| Compound | System | Method | Remark | Result |
|---|---|---|---|---|
| amorphous Ga-Zn oxide (Ga:Zn = 2:1) | Zn atom (neighbours O at 1.89, 1.96 and 2.19 Å; nearest metal Ga at 2.52 Å; 4.31 Å from the defect) with the most spin in its sphere at an O vacancy holding one H (charge 0; as H on metal; the missing O was bonded to 3 Ga; nearest metals Ga at 1.5 Å, Ga at 2.0 Å, Ga at 2.7 Å, Zn at 2.8 Å and Zn at 3.4 Å) | LAK on r²SCAN geometries | a learned potential made the glass; this form is never the stable one in HSE06 | N_s↑ − N_s↓ in the atom's PAW sphere 0.122 electrons; spin-up minus spin-down p occupancy of the atom's PAW sphere 0.078 electrons; spin-up minus spin-down d occupation in the atom's PAW sphere -0.007 electrons |
| low-density amorphous InGaZnO4 (4.75 g/cm³) | In atom (neighbours O at 2.03, 2.10, 2.11 and 2.17 Å; nearest metal Zn at 2.95 Å; 2.18 Å from the defect) at an O vacancy (charge +1; the missing O was bonded to 3 In; nearest metals In at 2.2 Å, In at 2.3 Å, In at 3.0 Å, Zn at 3.2 Å and In at 3.7 Å) | HSE06 on r²SCAN geometries | a learned potential made the glass; this form is never the stable one in HSE06 | N_s↑ − N_s↓ in the atom's PAW sphere 0.056 electrons; spin-up minus spin-down p occupancy of the atom's PAW sphere 0.029 electrons; spin-up minus spin-down d occupation in the atom's PAW sphere 0.007 electrons |
| non-crystalline In-Ga oxide of metal composition In:Ga = 1:2 | In atom (neighbours O at 2.03, 2.06, 2.10 and 2.16 Å; nearest metal Ga at 3.19 Å; 4.99 Å from the defect) at an O vacancy (charge +1; the missing O was bonded to 1 In and 2 Ga; nearest metals In at 1.9 Å, Ga at 1.9 Å, Ga at 2.3 Å, Ga at 3.1 Å and Ga at 3.7 Å) | LAK on r²SCAN geometries | a learned potential made the glass; this form is never the stable one in HSE06 | N_s↑ − N_s↓ in the atom's PAW sphere 0.003 electrons; spin-up minus spin-down p occupancy of the atom's PAW sphere 0.003 electrons; spin-up minus spin-down d occupation in the atom's PAW sphere 0.001 electrons |
| am-Ga2O3 | O atom (neighbours Ga at 1.82 Å (which has 3 O), Ga at 1.88 Å (4 O), Ga at 2.09 Å (6 O); 3.05 Å from the defect) at interstitial H (charge 0; as a hydroxyl; nearest metals Ga at 2.1 Å, Ga at 2.4 Å, Ga at 2.6 Å, Ga at 2.9 Å and Ga at 3.4 Å) | HSE06 on r²SCAN geometries | a learned potential made the glass; this form is never the stable one in HSE06 | N_s↑ − N_s↓ in the atom's PAW sphere 0.008 electrons; spin-up minus spin-down p occupancy of the atom's PAW sphere 0.075 electrons |
| amorphous InGaZnO_x (In/Ga/Zn molar ratio 1/3/2) | H atom (neighbours Ga at 1.60 Å (which has 3 O), Zn at 1.85 Å (3 O); nearest O at 2.64 and 2.65 Å) at an O vacancy holding two H (charge +1; as one H on metal and a hydroxyl; the missing O was bonded to 2 Ga and 2 Zn; nearest metals Zn at 1.7 Å, Ga at 1.9 Å, Ga at 2.3 Å, Zn at 2.5 Å and Ga at 3.4 Å) | LAK on r²SCAN geometries | a learned potential made the glass; it may ionize in a larger cell; this form is never the stable one in HSE06 | N_s↑ − N_s↓ in the atom's PAW sphere 0.009 electrons |
| amorphous InGaZnO_x (In/Ga/Zn molar ratio 1/1/2) | O atom (neighbours Ga at 1.85 Å (which has 3 O), Zn at 2.02 Å (4 O), In at 2.14 Å (5 O); 2.65 Å from the defect) at an O vacancy (charge +1; the missing O was bonded to 2 Ga and 1 Zn; nearest metals Ga at 1.7 Å, Ga at 2.2 Å, Ga at 3.1 Å, Zn at 3.3 Å and Zn at 3.4 Å) | HSE06 on r²SCAN geometries | a learned potential made the glass; this form is never the stable one in HSE06 | N_s↑ − N_s↓ in the atom's PAW sphere 0.006 electrons; spin-up minus spin-down p occupancy of the atom's PAW sphere 0.032 electrons |
| amorphous In-Ga-Zn oxide (In:Ga:Zn = 1:2:1) | In atom (neighbours O at 2.10, 2.16, 2.21, 2.22, 2.25 and 2.34 Å; nearest metal Zn at 2.92 Å; 2.89 Å from the defect) at interstitial H (charge 0; as H on metal; nearest metals Zn at 1.7 Å, Ga at 2.5 Å, Ga at 2.8 Å, Ga at 2.9 Å and In at 2.9 Å) | LAK on r²SCAN geometries | a learned potential made the glass; this form is never the stable one in HSE06 | N_s↑ − N_s↓ in the atom's PAW sphere -0.001 electrons; spin-up minus spin-down p occupancy of the atom's PAW sphere -0.002 electrons; spin-up minus spin-down d occupation in the atom's PAW sphere -0.001 electrons |
| non-crystalline Ga-Zn oxide of metal composition Ga:Zn = 1:1 | Zn atom (neighbours O at 1.87, 1.94, 2.04 and 2.28 Å; nearest metal Zn at 2.84 Å; 3.22 Å from the defect) at an O vacancy (charge +1; the missing O was bonded to 1 Ga and 2 Zn; nearest metals Ga at 1.5 Å, Zn at 2.1 Å, Zn at 2.2 Å, Ga at 2.9 Å and Ga at 3.2 Å) | r²SCAN | a learned potential made the glass; this form is never the stable one in HSE06 | N_s↑ − N_s↓ in the atom's PAW sphere 0.004 electrons; spin-up minus spin-down p occupancy of the atom's PAW sphere 0.002 electrons; spin-up minus spin-down d occupation in the atom's PAW sphere 0.001 electrons |
| amorphous InGaZnO_x (In/Ga/Zn molar ratio 1/3/6) | H atom (neighbours Zn at 1.74 Å (which has 3 O), Zn at 1.75 Å (3 O); nearest O at 2.42 and 2.45 Å) with the most spin in its sphere at interstitial H (charge 0; as H on metal; nearest metals Zn at 1.7 Å, Zn at 1.7 Å, Ga at 2.8 Å, Zn at 2.8 Å and Zn at 3.1 Å) | LAK on r²SCAN geometries | a learned potential made the glass; the structure isn't a minimum in HSE06; this form is never the stable one in HSE06 | N_s↑ − N_s↓ in the atom's PAW sphere 0.163 electrons |
| non-crystalline Ga-Zn oxide of metal composition Ga:Zn = 5:1 | O atom (neighbours Ga at 1.78 Å (which has 4 O), Ga at 1.82 Å (4 O); 2.51 Å from the defect) at an O vacancy holding two H (charge +1; as unbonded H and H on metal; the missing O was bonded to 3 Ga; nearest metals Ga at 1.7 Å, Ga at 2.1 Å, Ga at 2.5 Å, Ga at 3.0 Å and Ga at 3.4 Å) | LAK on r²SCAN geometries | a learned potential made the glass; this form is never the stable one in HSE06 | N_s↑ − N_s↓ in the atom's PAW sphere 0.002 electrons; spin-up minus spin-down p occupancy of the atom's PAW sphere 0.070 electrons |
| amorphous Ga-Zn oxide (Ga:Zn = 1:5) | O atom (neighbours Ga at 1.86 Å (which has 4 O), Zn at 1.95 Å (3 O), Zn at 2.00 Å (4 O), Zn at 2.02 Å (4 O); 3.37 Å from the defect) at an O vacancy (charge +1; the missing O was bonded to 4 Zn; nearest metals Zn at 1.8 Å, Zn at 1.9 Å, Zn at 2.4 Å, Zn at 3.0 Å and Zn at 3.1 Å) | r²SCAN | a learned potential made the glass; this form is never the stable one in HSE06 | N_s↑ − N_s↓ in the atom's PAW sphere 0.004 electrons; spin-up minus spin-down p occupancy of the atom's PAW sphere 0.036 electrons |